DFT results

Within HSE06+D3(BJ), C₄₆H₅₄Si₂ [P-1] (at 2 GPa) (remark: without LO-TO splitting) is found to have a highest optical phonon frequency at Γ of 3274 cm^-1.

4H-silicon carbide [P6₃mc] (started as P63mc (form 1)) was studied in SevenNet-l3i5 (machine-learned potential), where its formation energy equals -0.27 eV per atom. In experiments on SiC (P63mc), the formation enthalpy is -66.6 kJ/mol, or -0.345 eV/atom (4H).